nickel monosilicide (Pnma), MnP type, b < a < c, under hydrostatic tension / r²SCAN / Ni–Ni bond length (most elongated bond, mean linear strain ε = 0%): 2.686 Å / Ni–Ni bond length (most elongated bond, mean linear strain ε = 0.8%): 2.723 Å / Ni–Ni bond length (most elongated bond, mean linear strain ε = 2%): 2.774 Å / Ni–Ni bond length (most elongated bond, mean linear strain ε = 4%): 2.868 Å / Ni–Ni bond length (most elongated bond, mean linear strain ε = 6%): 2.981 Å